Computed values

Calculations on an O atom (bonded to 1 In, 1 Ga and 2 Zn; 3.45 Å from the defect) at an O vacancy (charge +2; the missing O was bonded to 1 In, 1 Ga and 1 Zn; nearest metals In at 2.1 Å, Zn at 2.2 Å, Ga at 2.4 Å, Zn at 2.9 Å and Zn at 3.0 Å) in a-InGaZnO$_4$ with HSE06 on r²SCAN geometries (remark: such values missed their lab check; a learned potential made the glass; the sign means little, as η is near 1) yield a ¹⁷O quadrupolar coupling constant C_Q of 1.08 MHz.